{"compound": "one substitutional Zn at a first-layer Si site on Si/Ti-terminated TiSi2(131) (C54 structure)", "system": "lattice constants ordered a < b < c", "method": "BEEF-vdW on rescaled rev-vdW-DF2 geometries", "remark": "the same calculation in rev-vdW-DF2 missed its lab check on pure metals", "substitutional formation energy E_form (Zn supplied by solid zinc, Si removed to solid silicon) [eV]": 0.49, "seg. energy (ref. like site at depth 4.6 Å, negative favors this site) [eV]": -0.65}
{"compound": "H_Si in MoSi2(112) (tetragonal phase, Si termination, depth 2.5 Å)", "system": "H against the vacancy wall, formation of the vacancy counted", "method": "r2SCAN+rVV10 on rescaled rev-vdW-DF2 geometries", "remark": "the same calculation in rev-vdW-DF2 missed its lab check on pure metals; metastable, as a structure with a displaced host atom lies lower", "ΔE_sub for H replacing Si, gas-phase ½ H2 and solid Si references [eV]": 1.76, "seg. energy (ref. like site at depth 4.4 Å, negative favors this site) [eV]": -0.66}